Simulation summary

With transition-state theory on HSE06-D3(BJ)//r²SCAN+rVV10, we obtain for the reaction OH* + MeSO3H → O3SMe* + H2O (surface group's replacement) on OH-covered a-SiO₂ with 4.1 OH nm⁻² (surface cell area 1.45 nm²) (remark: not checked against measurements; one patch of a glass that a learned potential made) a log10(rate/s⁻¹) per free site from the gas at 1 Torr, 200 °C of 1.5, a log10(rate/s⁻¹) per free site from the gas at 1 Torr, 300 °C of 1.0, a log10(rate/s⁻¹) per free site from the gas at 1 Torr, 400 °C of 0.7, a log10 k_ads→TS (k in s⁻¹) at 100 °C of -0.9, a log10 k_ads→TS (k in s⁻¹) at 200 °C of 1.6 and a log10 k_ads→TS (k in s⁻¹) at 300 °C of 3.2.

Calculations on the reaction H2(g) + Cl* → H* + HCl(g) (exchange with a surface group; the two bonds swap partners) at a surface Si atom on Cl-terminated Si(001)-(2×1) under +3.0% in-plane strain (surface cell area 2.51 nm²) with transition-state theory on ωB97M-V//r²SCAN+rVV10 with a CCSD(T) cluster correction (remark: not checked against measurements) yield a log10(rate/s⁻¹) per free site from the gas at 1 Torr, 400 °C of -11.0, a log10(rate/s⁻¹) per free site from the gas at 1 Torr, 600 °C of -7.5, a log10(rate/s⁻¹) per free site from the gas at 1 Torr, 800 °C of -5.3 and a log10(rate/s⁻¹) per free site from the gas at 1 Torr, 1000 °C of -3.8.